Simulation summary

[transition-state theory on optB88-vdW//r2SCAN+rVV10] clean (100)-oriented TiN surface, reaction Ru(cymene)(chd) → Ru(cymene)* + chd* (Ru(cymene)(chd) = (1,3-cyclohexadiene)(p-cymene)ruthenium) at a full inhibitor layer of acetic acid (bound by AcOH → C2H3O2* + ½ H2; 5.6 per nm²), less one molecule per cell,, lateral cell area 1.78 nm², under 10 Pa of gas (remark: not checked against measurements; from a constrained structure, not a true saddle; with estimated vibrations): log10 of the rate constant of the reaction from the adsorbed state in s⁻¹ (250 °C) = -37.6
[transition-state theory on rev-vdW-DF2//r2SCAN+rVV10] non-crystalline SiO2 with 4.1 surface OH groups per square nanometer, reaction [C8H17O3P]H* + HfCl4 → [C8H17O3P]HfCl3* + HCl at a full inhibitor layer of octylphosphonic acid (bound by OctPO3H2 + OH* → PC8H18O3* + H2O; 4.1 per nm²), less one molecule per cell,, lateral cell area 1.45 nm², under 10 Pa of gas (remark: not checked against measurements; a higher saddle may lie on the way; from a constrained structure, not a true saddle; one patch of a glass that a learned potential made; the products lie above the transition state; the reference layer relaxed to a lower form; the separated products may be too high; the slab has a lower form; with estimated vibrations): log10 of the net rate per site in s⁻¹, ignoring competing reactions (150 °C) = 0.9, log10 of the net rate per site in s⁻¹, ignoring competing reactions (250 °C) = 0.7, log10 of the net rate per site in s⁻¹, ignoring competing reactions (350 °C) = 0.6
[transition-state theory on rev-vdW-DF2//r2SCAN+rVV10] non-crystalline InGaZnO4 with 6.9 surface OH groups per square nanometer, MoF6 adsorbed, lateral cell area: 1.16 nm² (remark: not checked against measurements; a lower, reacted state exists; includes a rearrangement of the surface; one patch of a glass that a learned potential made; the slab has a lower form): Arrhenius activation energy of molecular desorption (250 °C) = 1.69 eV, log10 of the rate constant of molecular desorption in s⁻¹ (150 °C) = -2.3, log10 of the rate constant of molecular desorption in s⁻¹ (250 °C) = 1.6, log10 of the rate constant of molecular desorption in s⁻¹ (350 °C) = 4.2, log10 of the rate constant of molecular desorption in s⁻¹ (450 °C) = 6.0
[transition-state theory on rev-vdW-DF2//r2SCAN+rVV10] Mo(110), with half a layer of O in threefold hollows (2×1), MoCl5 adsorbed on a full inhibitor layer of butanethiol (bound by BuSH → C4H9S* + ½ H2; 5.0 per nm²), less one molecule per cell,, 1.82 nm² cell (remark: not checked against measurements; each molecule is taken to wait as the bound ion; the adsorbed precursor is ionized, so this holds only at about one per cell; the reference layer relaxed to a lower form; with estimated vibrations): Arrhenius activation energy of molecular desorption (400 °C) = 1.17 eV, log10 of the rate constant of molecular desorption in s⁻¹ (250 °C) = 5.6, log10 of the rate constant of molecular desorption in s⁻¹ (400 °C) = 8.1, log10 of the rate constant of molecular desorption in s⁻¹ (550 °C) = 9.7
[transition-state theory on r2SCAN+rVV10] clean Ru(0001) surface, reaction Ru(tmm)(CO)3 → C7H5O3Ru* + H* (by C-H scission; Ru(tmm)(CO)3 = tricarbonyl(trimethylenemethane)ruthenium) at a full inhibitor layer of CF3C2H4SH (bound by CF3C2H4SH → C3H4SF3* + ½ H2; 5.7 per nm²), lateral cell area 1.57 nm², under 10 Pa of gas (remark: not checked against measurements; a surface atom is drawn up, over an unknown barrier; from a constrained structure, not a true saddle; with estimated vibrations): log10 of the rate constant of the reaction from the adsorbed state in s⁻¹ (250 °C) = -56.9
[transition-state theory on optB88-vdW//r2SCAN+rVV10] bare Cu(111), reaction Al(iBu)3 → AlC8H18* + C4H8* + H* (in which further bonds part too; Al(iBu)3 = triisobutylaluminium), 1.48 nm² cell, gas at 10 Pa (remark: r2SCAN+rVV10 missed its lab check on sticking probabilities; a lower path may exist): Arrhenius activation energy of the reaction from the adsorbed state (250 °C) = 0.83 eV, log10 of the rate constant of the reaction from the adsorbed state in s⁻¹ (250 °C) = 4.4, log10 of the reaction probability per collision (250 °C) = 0.0
[transition-state theory on r2SCAN+rVV10 (no better than guessing on published processes)] bare Cu(111) versus methylated amorphous SiO2 (a model of SiOCH), with 2.8 Si-CH3 and 1.4 OH per nm², initial uptake of Si(NCO)4 with no inhibitor, precursor at 10 Pa (remark: this method missed its lab check on sticking probabilities; first steps on ideal surfaces, not a film's selectivity; one patch of a glass that a learned potential made; the limits are for a further step that takes 1 s or no time; the slab may have a lower form; this approach missed its lab check on selectivity; uptake on Cu(111) may be too high): lower limit of log10 of the uptake rate on Cu(111) over that on SiOCH (350 °C) = 0.6, upper limit of log10 of the uptake rate on Cu(111) over that on SiOCH (350 °C) = 2.5
[optB88-vdW//r2SCAN+rVV10] Si(110), with one H on each top Si atom, reaction MoCl5 → MoCl4* + Cl* (opening one of the surface's Si-Si bonds), 1.25 nm² cell (remark: r2SCAN+rVV10 missed its lab check on barriers; a higher saddle may lie on the way; a spin crossing wasn't calculated; other bonds change too): activation barrier (from the adsorbed state) = 1.36 eV, transition-state energy (relative to the separated reactants) = 0.72 eV, largest barrier from a minimum on the path itself = 1.42 eV
[ωB97M-V//r2SCAN+rVV10] amorphous Si2N2O with 1.7 NH2, 3.4 OH and 3.4 NH per nm², bis(ethylcyclopentadienyl)ruthenium adsorbed on a full inhibitor layer of (dimethylamino)trimethylsilane (bound by SiMe3(NMe2) + H* → SiC3H9* + C2H7N; 2.5 per nm²), 1.18 nm² cell (remark: not checked against measurements; one patch of a glass that a learned potential made; the slab has a lower form): molecular adsorption energy (negative if bound) = -0.79 eV
[ωB97M-V//r2SCAN+rVV10] amorphous WO3 with 4.1 OH per nm² (a model of tungsten's native oxide), carrying the product of O-H* + Ru(dmbd)(CO)3 → O-Ru(CO)3(dmbd·H)*, reaction Ru(CO)3(dmbd·H)* + H2 → Ru(CO)2(dmbd·H)(H2)* + CO, lateral cell area: 1.46 nm² (remark: not checked against measurements; one patch of a glass that a learned potential made; the ligand could probably leave far faster unaided; the saddle may be that of another motion): activation barrier (from the adsorbed state) = 1.26 eV, transition-state energy (relative to the separated reactants) = 1.15 eV
[optB88-vdW//r2SCAN+rVV10] non-crystalline HfO2 with 6.7 surface OH groups per square nanometer, reaction O-H* + HfCp(OMe)3 → O-Hf(OMe)3* + CpH (HfCp(OMe)3 = (cyclopentadienyl)trimethoxohafnium) at a full inhibitor layer of butanethiol (bound by BuSH + OH* → C4H9S* + H2O; 3.3 per nm²), lateral cell area: 1.19 nm² (remark: not checked against measurements; one patch of a glass that a learned potential made): transition-state energy (relative to the separated reactants) = 0.38 eV, activation barrier (from the adsorbed state) = 1.34 eV, shift of the transition-state energy by the inhibitor (inhibited less uninhibited surface, each at its best site) = 2.01 eV, reaction energy (from the separated reactants to the adsorbed products) = -0.27 eV, reaction energy (from the separated reactants to the separated products) = 0.36 eV
[r2SCAN+rVV10] amorphous Ta2O5 with 4.7 OH per nm², carrying the product of O-H* + RuCpEt(CO)2 → O-Ru(C5H5)(CO)2* + C2H6, H2 adsorbed, 1.27 nm² cell (remark: one patch of a glass that a learned potential made; the slab has a lower form): change in the cell's dipole moment on adsorption (positive if its positive end points outward) = -0.01 e Å, zero-point correction to the adsorption energy = 0.06 eV, harmonic entropy of adsorption (250 °C, 1 bar) = -77 J/(mol K)